Simulation summary

## non-crystalline In–Ga–Zn oxide with [In]:[Ga]:[Zn] = 1:2:1, O atom (bonded to 1 In, 1 Ga and 2 Zn at 1.89 to 2.30 Å), defect-free, quenched sample 7
LAK on r2SCAN geometries results
remark: such values missed their lab check; a learned potential made the glass
¹⁷O QCC (C_Q): -3.35 MHz

## protonolysis reaction Ta(CH$_{3}$O)Cl$_{4}$(g) + CH$_{3}$OH(g) → Ta(CH$_{3}$O)$_{2}$Cl$_{3}$(g) + HCl(g)
ωB97M-V//ωB97X-D3(BJ) results
Eckart tunneling coefficient of the highest-lying transition state at 100 °C: 1
Eckart tunneling coefficient of the highest-lying transition state at 200 °C: 1
Eckart tunneling coefficient of the highest-lying transition state at 300 °C: 1
Eckart tunneling coefficient of the highest-lying transition state at 400 °C: 1

## adsorbed HCOOH on chd-precovered (1.2 nm⁻²) Ru(10$\bar{1}$5), 1.69 nm² cell, chd: 1,3-cyclohexadiene
optB88-vdW//rev-vdW-DF2 results
remark: the same calculation in rev-vdW-DF2 missed its lab check on clean surfaces
adsorption energy, with more negative values meaning stronger binding: -1.14 eV

## ZrF4 + HBr → ZrBrF3 + HF (gas-phase protonolysis)
ωB97X-D3(BJ) results
interatomic distance R(Zr-Br) of the newly created bond in the first product: 2.49 Å
Mayer bond order of the new Zr-Br bond in the first product: 1.02
Hirshfeld partial charge on the Zr atom of the first product: 0.92 e
H-F bond length in the second product (bond formed by the reaction): 0.93 Å
Mayer bond order (MBO) of the newly formed H–F bond in the second product: 0.97

## N2H4* → 2 NH2* on F-precovered Rh(111) (11.9 F/nm²), in-plane cell area 1.01 nm²
rev-vdW-DF2 results
remark: not checked against measurements; the layer rearranges into a higher form than its reference, and a lower one may exist
energy of reaction with all species adsorbed separately: 0.72 eV

## gaseous Cu(NH3)⁻, singlet, in loosely held pieces, anion of: amminecopper
ωB97X-D3(BJ) results
zero-point vibrational energy (ZPVE): 0.959 eV
lowest normal-mode frequency (harmonic): 66 cm^-1
highest ν$_{harm}$: 3588 cm^-1

## theta-Al$_{2}$O$_{3}$, complex formed by an Al vacancy and Zn incorporated on the Al sublattice (V$_\text{Al}$–Zn$_\text{Al}$), in the lowest form on its migration path
HSE06 hybrid DFT results
remark: the pair may not be bound; a rival form or path lies close; not checked against measurements
min eig(P$_{ij}$), elastic dipole tensor, q = -4, E$_{F}$ − E$_{VBM}$ = 0 (positive for expansion): -4.9 eV
middle eigenvalue of the elastic dipole tensor, charge state -4, E$_{F}$ at the valence band maximum (positive for lattice expansion): 9.6 eV
largest elastic dipole eigenvalue at charge -4, Fermi energy at the valence-band maximum (positive if the lattice expands): 20.6 eV

## wurtzite gallium(III) nitride in No. 186, technetium-for-gallium substitution, charge +1, spin 1/2, about Cs symmetry, nucleus: Ga with 4 N at 1.93 to 1.99 Å, 3.21 Å from the atom with the most spin, mean of 2 alike
DD-PBE0 on HSE06 geometries results
remark: the isotropic part lacks core polarization
A$_{iso}$(⁶⁹Ga): 74.2 MHz
⁶⁹Ga anisotropic hyperfine parameter b (A∥ = a + 2b): 5.51 MHz

## HfO$_{2}$($\bar{1}$11) (monoclinic, clean surface), N atom (in C6H4N3; bonded to C and N, and to Hf of the surface) of reacted benzotriazole (split into C6H4N3 (on Hf) and H (on O)), coverage 0.76 per nm²
r2SCAN ΔSCF on r2SCAN+rVV10 geometries results
remark: not checked against measurements; other products may be lower
core-level N 1s binding-energy shift (relative to N bonded to N and C in gaseous benzotriazole): -0.77 eV
initial-state part of the N 1s shift (relative to N bonded to N and C in gaseous benzotriazole): 0.86 eV
final-state (screening) part of the N 1s shift (relative to N bonded to N and C in gaseous benzotriazole): -1.63 eV

## 2H-AlN, complex formed by S incorporated on the N sublattice and B incorporated on the Al sublattice (S$_\text{N}$–B$_\text{Al}$), in its lowest form at each charge
HSE06 hybrid DFT results
remark: not checked against measurements
min eig(P$_{ij}$), elastic dipole tensor, q = +1, E$_{F}$ − E$_{VBM}$ = 0 (positive for expansion): -3.4 eV
middle eigenvalue of the elastic dipole tensor, charge state +1, E$_{F}$ at the valence band maximum (positive for lattice expansion): 1.7 eV
largest elastic dipole eigenvalue at charge +1, Fermi energy at the valence-band maximum (positive if the lattice expands): 8.3 eV

## β-Si$_{3}$N$_{4}$(0001) slab capped with 6.0 NH$_{2}$/nm² and 6.0 NH/nm², etch step (*N)2(*NH)Ti(NH2) + HF(g) → (*N)2(*NH)TiF + NH3(g) (HF replacing NH2; Ti in place of the reacting Si atom), 1.50 nm² cell
rev-vdW-DF2//r2SCAN+rVV10 results
remark: not checked against measurements
E(separated products) − E(separated reactants): -1.30 eV
reaction energy before product desorption (relative to isolated reactants): -1.52 eV
desorption energy of the gas-phase product: 0.22 eV

## H-terminated 4H-SiC(0001) (one H per surface Si atom), etch step (*C)3Si• + BCl3(g) → (*C)3SiCl + BCl2(g) (the dangling bond taking Cl from BCl3), 0.98 nm² cell
rev-vdW-DF2//r2SCAN+rVV10 results
remark: r2SCAN+rVV10 missed its lab check on barriers; on the hexagonally stacked one of this polytype's two terraces; semilocal DFT tends to lower or remove radicals' barriers
ΔE‡ relative to the adsorbed reactants: 0.55 eV
E(TS) − E(separated reactants): 0.24 eV
reverse activation barrier with respect to the adsorbed final state: 0.19 eV
effective activation energy E$_{a}$,eff (largest rise from any state to any subsequent state, desorption included): 0.61 eV

## gaseous SF4Br, name: bromotetrafluorosulfur
B2GP-PLYP-D3(BJ)//ωB97X-D3(BJ) results
remark: not checked against measurements; a species has a lower, rearranged form; the neutral has a lower form; this method's vertical and adiabatic electronic energies are in an impossible order, so at least one is poor
AEA: 4.85 eV

## amorphous InGaZnO4 with 6.9 OH per nm², band of the Ga-O stretch of O bonded to Ga and Si (mixed with the Si-O stretch of O bonded to Ga and Si; 2 modes per cell) at the reacting site after the step O-H* + O-SiH2(NHtBu)* → (O)2SiH2* + tBuNH2 (earlier: SiH2(NHtBu)2 binds at O-H and loses NHtBu as tBuNH2), 1.2 nm² cell
DFT (PBEsol) results
remark: not checked against measurements; one small patch, and a learned potential made the glass; the product may have lower forms; rough, from few k-points
infrared intensity per cell, sum of the two in-plane polarizations: 74 km/mol

## baddeleyite (O$_{2}$Zr), complex formed by Nb incorporated on the Zr sublattice and C incorporated on the O sublattice (Nb$_\text{Zr}$–C$_\text{O}$), charge 0, spin 1/2, on the O site with 4 Zr at a mean 2.21 Å, about C1 symmetry, nucleus: Zr with 6 O at 2.04 to 2.32 Å and 1 C at 2.27 Å, 2.27 Å from the atom with the most spin
HSE06 hybrid DFT results
remark: hardly checked against measurements for such a metal; this charge is never the stable one; the isotropic part lacks core polarization
b(⁹¹Zr) (axial hf coupling, A∥ = a + 2b): -5.34 MHz

## H_i near the SiO$_{2}$/Si(001) interface in model 2, 1.1 Å into the Si from interface 1, bonded to 2 Si at charge +1, bonded to 1 Si at charge -1
HSE06 hybrid DFT results
remark: one site in one model
net spin moment, q = +1: 0.00 μB
closest-neighbor bond length of the H atom, to Si, charge state +1: 1.625 Å
intrinsic atomic orbital (IAO) partial charge of H in charge state +1: -0.15 e